At the r²SCAN level, O-site N in amorphous In-Ga mixed oxide ([In]:[Ga] = 1:5) (averaged over sites) (remark: a learned potential made the glass; not checked against measurements, and a related check on crystals missed; a single hole may be bound too weakly) shows a transition level below conduction band (+1/0) of 1.19 eV, a transition level below conduction band (0/-1) of 0.81 eV, a transition level above valence band (+1/0) of 0.84 eV and a transition level above valence band (0/-1) of 1.22 eV.
At the HSE06 on r2SCAN+rVV10 geometries level, polar orthorhombic (Pca21) HfO2 with Be on 3.12% of the cation sites and compensating vacancies on 1.56% of the O sites ((001) film at -2% biaxial strain, one quasi-random Hf31BeO63 cell, lowest unconstrained path found for polarization reversal in 32 formula units) shows a calculated band gap (at the transition state) of 5.09 eV.
At the r2SCAN with semicore states level, an O atom (bonded to 3 Ga at 1.88 to 1.94 Å) (the higher in coupling of 2 such) in amorphous Ga2O3 (defect-free, quenched sample 7) (remark: such values missed their lab check; a learned potential made the glass) shows a quadrupole coupling C_Q of ¹⁷O of 6.84 MHz.
At the rev-vdW-DF2//r2SCAN+rVV10 level, the removal of one surface atom as AuF(g) on F-adsorbed Au(111) (θ = 1.1 F/nm², initially adsorbate-free surface) (surface unit cell of 0.87 nm²) (remark: not checked against measurements; an upper bound) shows a removal energy (at the easiest site found, with any ligands taken from the surface) of 3.64 eV.
At the r2SCAN on HSE06 geometries level, Cr incorporated on the La sublattice in hexagonal La2O3 (charge -1, spin 2, about C1 symmetry, nucleus: O with 3 La at 2.27 to 2.34 Å, 3.29 Å from the atom with the most spin) (remark: in a test radical the isotropic part was over 25% off the all-electron value) shows an isotropic ¹⁷O hyperfine coupling a of -1.92 MHz and an axial ¹⁷O hyperfine coupling b (A∥ = a + 2b) of -0.51 MHz.
According to HSE06 on r2SCAN geometries, an H on metal at an O vacancy holding one H (charge -1; with two electrons trapped on metals) in amorphous In-Ga oxide (In:Ga = 3:1) (remark: such values missed their lab check, which had only other elements; a learned potential made the glass; most sites may ionize in a larger cell; some sites aren't minima in HSE06; some sites include a lasting rearrangement of the glass; most sites are probably less stable than at charge +1) has a size of the quadrupole coupling C_Q of ²H (mean over the 7 sites where it's bonded to 1 In and 1 Ga) of 0.074 MHz.
According to r²SCAN, Mn on Zn's site in ZnInGaO4 (R3m) (ordered model, charge +3, 2 unpaired electrons) has an on-site force constant of Mn (softest direction) of 24.2 eV/Å², an on-site force constant of Mn (intermediate direction) of 43.8 eV/Å² and an on-site force constant of Mn (stiffest direction) of 43.8 eV/Å².
At the r²SCAN level, cleavage along the (110) plane of orthorhombic Si2N2O (Cmc21, no. 36) (sinoite structure (c < b < a), 1.47 Å interplanar spacing at the cut, N/N terminations) (remark: on a k-mesh that may miss the band edges) shows a calculated band gap (at a rigid opening of 0.15 Å) of 5.59 eV, a calculated band gap (at a rigid opening of 0.3 Å) of 5.47 eV, a calculated band gap (at a rigid opening of 0.45 Å) of 5.21 eV, a calculated band gap (at a rigid opening of 0.6 Å) of 4.72 eV, a calculated band gap (at a rigid opening of 0.8 Å) of 3.79 eV and a calculated band gap (at a rigid opening of 1.05 Å) of 2.91 eV.
According to HSE06 on r2SCAN geometries, an O atom (neighbours Zn at 1.96 Å (which has 4 O), Zn at 1.97 Å (4 O), Zn at 2.02 Å (4 O), In at 2.15 Å (3 O); 3.09 Å from the defect) at an O vacancy holding one H (charge -1; as H on metal; the missing O was bonded to 2 In and 2 Zn; nearest metals Zn at 1.8 Å, Zn at 2.0 Å, In at 2.3 Å, In at 2.7 Å and Zn at 3.4 Å) in amorphous In-Zn oxide (In:Zn = 1:5) (remark: such values missed their lab check; a learned potential made the glass; it may ionize in a larger cell; metals trap two of the electrons, and in HSE06 such forms are almost never as stable as charge +1) has a quadrupole coupling C_Q of ¹⁷O of 0.85 MHz and a field-gradient asymmetry η of 0.59.
According to HSE, the N_Si–H complex near the Si(001)/HfO2 interface (1.8 Å inside the Si from interface 1, where its top (001) surface meets HfO2) (remark: one site in one model; one charge is only metastable; includes a wider rearrangement of the stack; its depth differs with its charge; this method missed its lab check) has a transition level above valence band of Si (0/-2) of 1.33 eV.
At the ωB97X-D3(BJ) level, the ligand-exchange pathway from SiBr4 + Al(C2H5)3 to SiBr3CH2CH3 + Al(C2H5)2Br in the gas phase shows an activation entropy at 298 K and 1 bar (from separated reactants, singlet path) of -200.3 J/(mol K) and a zero-point contribution to the activation enthalpy (from separated reactants, singlet path) of 8.0 kJ/mol.
At the r2SCAN+rVV10 level, the ligand transfer F* + SiH2Cl2 → Cl* + SiH2FCl, which hands Cl to a top Al atom (originally bonded to 3 O and 3 F) on F-terminated α-Al2O3(0001) (15.3 F/nm²) (surface unit cell of 1.37 nm²) (remark: not checked against measurements) shows an adsorption energy before reaction (negative if bound) of -0.27 eV and a reaction energy (from the separated reactants to the separated products, in the surface's lowest form found) of 0.70 eV.
According to rev-vdW-DF2, the reaction Hf(N(CH3)2)4(NH2)* → Hf(N(CH3)2)4* + NH2* on Hf/N-terminated HfN(100) (remark: this method missed its lab check) has an activation barrier from the adsorbed reactant of 1.04 eV.
According to r2SCAN with a full core hole, an O atom (neighbours Zn at 1.94 Å (which has 4 O), In at 2.09 Å (6 O), In at 2.27 Å (6 O), In at 2.30 Å (6 O)) in amorphous InZnO_x (In/Zn = 2/1) (defect-free quenched configuration #3, spectral broadening 1 eV, measured ZnO peak used as the energy calibration standard) (remark: not checked against measurements; a learned potential made the glass) has a peak cross-section of the O K-edge absorption (1st of 4 peaks) of 0.98 Mb, a peak cross-section of the O K-edge absorption (2nd of 4 peaks) of 0.78 Mb, a peak cross-section of the O K-edge absorption (3rd of 4 peaks) of 0.56 Mb and a peak cross-section of the O K-edge absorption (4th of 4 peaks) of 0.34 Mb.
According to DD-PBE0 on HSE06 geometries, Os incorporated on the Al sublattice in wurtzite AlN (P63mc, no. 186) (charge -2, spin 3/2, about C3v symmetry, nucleus: N with 3 Al at 1.83 Å and 1 Os at 2.21 Å, 2.21 Å from the atom with the most spin, mean of 3 alike) has an isotropic ¹⁴N hyperfine coupling a of 4.61 MHz, an axial ¹⁴N hyperfine coupling b (A∥ = a + 2b) of 0.58 MHz, a quadrupole coupling eQVzz/h of ¹⁴N of 1.10 MHz and a net spin on the atom (in its Voronoi cell) of 0.111 electrons.
At the r²SCAN level, N on the B site in hexagonal BN (spin magnetic moments of 1 and 0 μB in charge states +1 and 0, respectively) shows a mass-weighted displacement ΔQ between the charge states (+1/0) of 1.94 amu^½ Å and a largest displacement of an atom between the charge states (+1/0) of 0.43 Å.
At the HSE06-D3//r2SCAN+rVV10 level, EtSH adsorbed on hydroxylated tetragonal SrTiO3(001), SrO-ended, with 3.3 OH that bridge two Sr and 3.3 lattice OH per nm² (coverage 0.83 per nm², reacted: split into C2H5S (on Sr) and H (on O), 1 S-H bond opened) (remark: not checked against measurements; the real surface's reconstruction is left out; the surface is metastable, as it has a lower form; other products may be lower) shows a reactive adsorption energy from the gas (negative if exothermic) of -1.45 eV.
According to r²SCAN, an In atom (with a share of the trapped electrons; neighbours O at 2.10, 2.28 and 2.33 Å; H at 1.86 Å; nearest metal Ga at 2.60 Å; 1.84 Å from the defect) at an O vacancy with one H 2.3 Å away (charge -1; as H on metal; the missing O was bonded to 2 In and 2 Ga; the metals nearest to the vacant site are In at 1.8 Å, Ga at 2.2 Å, In at 2.4 Å, Ga at 2.4 Å and In at 2.8 Å) in a-InGaZnO (In:Ga:Zn = 3:2:1) (remark: a learned potential made the glass; metals trap two of the electrons, and in HSE06 such forms are almost never as stable as charge +1) has a gain of s electrons in the atom's sphere (relative to the same atom without the defect) of 0.21.
At the r2SCAN-D4//ωB97X-D3(BJ) level, the gas-phase dissociative electron attachment e⁻ + Pd(OH)(Me-amd) → Pd(Me-amd) + OH⁻ (Me-amd: N,N'-dimethylacetamidinato) (remark: not checked against measurements) shows a thermochemical threshold energy at 0 K of 1.57 eV.
According to HSE06 on r2SCAN geometries, a Zn atom (bonded to 4 O; 2.62 Å from the defect) at an O vacancy holding two H (charge +2; as one H on metal and a hydroxyl; the missing O was bonded to 1 Ga and 3 Zn; nearest metals Ga at 1.7 Å, Zn at 2.1 Å, Zn at 2.3 Å, Zn at 2.9 Å and Ga at 3.4 Å) in amorphous Ga-Zn oxide (Ga:Zn = 1:2) (remark: such values missed their lab check; a learned potential made the glass) has a quadrupole coupling C_Q of ⁶⁷Zn of 25.6 MHz.
According to r2SCAN with HSE06 band edges, Bi incorporated on the Al sublattice in rhombohedral perovskite LaAlO3 (best-case growth conditions for incorporation, μ_Bi = 0 eV and μ_Al = -5.39 eV with the elemental standard states as zero) (remark: not checked against measurements) has a formation energy with Fermi level at valence band top (charge +2) of -1.07 eV, a formation energy with Fermi level at valence band top (charge +1) of 1.81 eV, a formation energy with Fermi level at valence band top (charge 0) of 4.70 eV and a formation energy with Fermi level in mid gap of 4.25 eV.
At the HSE06 on r2SCAN geometries level, a Ga atom (bonded to 5 O; 3.98 Å from the defect) at an O vacancy (charge +2; the missing O was bonded to 1 In and 2 Ga; nearest metals Ga at 1.8 Å, In at 1.9 Å, Ga at 2.9 Å, Ga at 3.2 Å and In at 3.7 Å) in amorphous InGaO_x (In/Ga = 1/1) (remark: such values missed their lab check; a learned potential made the glass) shows a quadrupole coupling C_Q of ⁷¹Ga of -22.9 MHz.
According to r²SCAN, SiO2/Si(111) interface with a nearby oxygen vacancy (layer: amorphous SiO2, distance from interface 2: 2.2 Å, bonded atoms: 2 Si) (remark: one site in one model; shallow levels aren't counted) has a stable charge across the gap of Si of 0.00 e.
According to ωB97M-V/SMD//B3LYP-D4, the aqueous oxidation of the Si-Si bond of Si(OH)3-SiH2CH3 (a cluster model of carbon-doped silicon) by H2O2 (3 additional explicit water molecules, 1 M etchant, stepwise oxidation) (remark: this method missed its lab check; the change with temperature is unreliable) has a Gibbs energy barrier at 80 °C (largest rise from the reactants or any minimum reached first) of 115.8 kJ/mol and a log10 of the Eyring rate per bond in s⁻¹ (80 °C, 1 mol/L of etchant) of -4.3.
At the PBEsol on r2SCAN geometries level, Ir incorporated on the Ta sublattice in hexagonal Ta5N6 (P63/mcm, no. 193) (lowest-energy inequivalent site) (remark: not checked against measurements) shows a solution energy (against bulk Ir and bulk Ta) of 4.64 eV.
At the r2SCAN+rVV10 on r2SCAN geometries level, a single Zr atom inserted into an amorphous SiN:H network with 20 at.% H (charge state 0, ground-state site in each structural model, averaged over models) (remark: not checked against measurements; the glass is a bond-switching model; the guest binds to a flaw of the glass in some cells) shows a solution energy (against bulk Zr) of -1.12 eV and a solution energy (against a free Zr atom) of -7.08 eV.
According to HSE, Cr incorporated on the Al sublattice in tetragonal ordered In0.5Al0.5P (P-4m2, no. 115) (remark: this method missed its lab check) has a highest stable charge of 1 e.
At the HSE level, Fe on Zn's site in zinc-blende ZnSe (F-43m) (net spin 5 μB at charge +1 and 4 μB at charge 0) (remark: such barriers missed their lab check, and real ones can be far lower) shows a classical capture barrier from the configuration-coordinate curves (hole capture at charge 0) of 0.00 eV and a Marcus capture barrier (hole capture at charge 0) of 0.00 eV.
At the HSE level, Ca incorporated on the Y sublattice next to an O vacancy in C-type Y2O3 (charge-state-specific ground-state geometry) (remark: the supercell may bias an open shell's anisotropy; not checked against measurements) shows a transition level above the valence band top at a hydrostatic volume change of -1.5% (+1/0) of 3.452 eV, a transition level above the valence band top at a hydrostatic volume change of +1.5% (+1/0) of 3.482 eV, a transition level above the valence band top at -2% biaxial strain in the (001) plane in the most favourable orientation (+1/0) of 3.454 eV, a transition level above the valence band top at +2% biaxial strain in the (001) plane in the most favourable orientation (+1/0) of 3.470 eV, a transition level above the valence band top at -1% strain under uniaxial stress along [110] in the most favourable orientation (+1/0) of 3.470 eV and a transition level above the valence band top at +1% strain under uniaxial stress along [110] in the most favourable orientation (+1/0) of 3.476 eV.
According to r2SCAN+rVV10, the ligand transfer F* + TiCl4 → Cl* + TiFCl3, which hands Cl to a top Al atom (originally bonded to 5 F) on non-crystalline AlF3 (surface unit cell of 1.39 nm²) (remark: one site of one small amorphous model) has a length of the new Cl-Al bond in the product of 2.08 Å.
According to rev-vdW-DF2, cyclo[CCH2CH2CHCHCH2CH2CH] adsorbed on Ir(111) precovered with 3.9 N per nm² (1.03 nm² cell) (remark: the layer rearranges into a higher form than its reference, and a lower one may exist) has a net Bader charge on the adsorbate of -0.17 e, a work function change on adsorption of -1.17 eV and a highest harmonic wavenumber of the adsorbate of 2986 cm-1.
At the PBEsol ΔSCF on r2SCAN+rVV10 geometries level, an N atom (bonded to 2 C and Zr, and to Mo of the surface; one of 3 alike) of intact adsorbed Zr(NEtMe)4 on adsorbate-free Mo(110) (at a coverage of 0.65/nm²) (remark: not checked against measurements) shows a core-level N 1s binding-energy shift (relative to N bonded to 2 C and Zr in gaseous Zr(NEtMe)4, after adding the adsorbate-free surface's work function) of 0.62 eV.